Simulation summary

## CuTe (space group Fm-3m), (110) surface, 7.6 Å film
DFT (r2SCAN) results
electronic DOS in a window of about ±0.2 eV centered on the Fermi energy: 0.614 states/eV per atom

## WMo2(010) surface (space group No. 69), film thickness 11.2 Å
DFT-PBEsol results
electronic DOS in a window of about ±0.2 eV centered on the Fermi energy: 0.776 states/eV per atom